Simulation summary

When the band of the N-N stretch of NH2 bonded to N (one mode per cell) at the reacting site after the step O-MoCl4* + N2H4 → O-MoCl3(NHNH2)* + HCl (earlier: MoCl5 binds at O-H and loses Cl as HCl) on α-cristobalite SiO2(101) slab bearing 4.9 single silanols (≡Si-OH) per square nanometer of surface (1.6 nm² cell) is calculated with PBEsol (remark: such values missed their lab check in r2SCAN+rVV10; the product may have lower forms), the wave number (harmonic) is 1287 cm⁻¹.

When the band of the wag of NH2 bonded to Hf and N (mixed with the N-N stretch of NH2 bonded to Hf and N; one mode per cell) at the reacting site after the step N-HfCl3* + N2H4 → N-HfCl2(NHNH2)* + HCl (earlier: HfCl4 binds at N-H and loses Cl as HCl) on β-Si3N4(0001) with 6.0 NH2/nm² and 6.0 NH/nm² (1.5 nm² cell) is calculated with rev-vdW-DF2 (remark: such values missed their lab check in r2SCAN+rVV10; the product may have lower forms), the wave number (harmonic) is 874 cm⁻¹.

We ran rev-vdW-DF2 on the band of the rock of CH3 bonded to Ga (mixed with the rock of CH3 bonded to Si; the highest in wavenumber of 3 such; one mode per cell) at the reacting site after the step Ga(CH3)3(g) → Ga(CH3)2* + CH3* (at two bonded surface atoms (bare Si and bare Si)) on otherwise H-covered Si(110) (1.3 nm² cell) (remark: the product may have lower forms) and found that its wave number (harmonic) is 757 cm⁻¹.

We ran PBEsol on the band of the antisymmetric deformation of CH3 bonded to Si (6 modes per cell) at the reacting site after the step O-H* + SiMe3(NMe2) → O-SiMe3* + HNMe2 on amorphous HfO2 surface with 6.7 OH groups per nm² (1.2 nm² cell) (remark: such values missed their lab check in r2SCAN+rVV10; one small patch, and a learned potential made the glass; the product may have lower forms) and found that its intensity-weighted average harmonic wavenumber is 1388 cm⁻¹.

When the band of the symmetric Mo-N stretch of NH2 bonded to two Mo (one mode per cell) at the reacting site before the step NH2* → NH* + H* (earlier: NH2 is adsorbed alone) on Mo(110) (clean) (1.1 nm² cell) is calculated with r2SCAN+rVV10 (remark: such values missed their lab check in r2SCAN+rVV10), the wave number (harmonic) is 515 cm⁻¹ and the harmonic wavenumber after deuteration (H → D) is 488 cm⁻¹.